Computed values

Compound; Space group; Theory; Remark; Result
ordered Ba0.75Ca0.25O; Amm2; r2SCAN meta-GGA; -; formation energy -2.77 eV/atom
CrHf7O16; P1; r²SCAN0; -; volume 11.2 Å³/atom
BaLu2Se4; Pnma; DD-r²SCANH with spin-orbit coupling; -; excess of the least direct gap over the band gap by DD-r2SCANH 0.00 eV
(001)-oriented InLaNi2 surface; Pmma; r2SCAN meta-GGA; on (001), O next to La, H to In and La; "barrier to splitting adsorbed H2O in r2SCAN 0.53 eV; transition-state energy for splitting H2O in r2SCAN -0.116 eV"